Computed values

DFT-r2SCAN run on CaGeZn in P63/mmc, #194 finished: lowest ω_opt(Γ) (< 0 if imaginary) = 64.90 1/cm
DFT-PBEsol run on Cu3Au-type Pt3Zr, +0.75% biaxial strain in the (001) plane finished: lowest ω_opt(Γ) (< 0 if imaginary) = 111.9 1/cm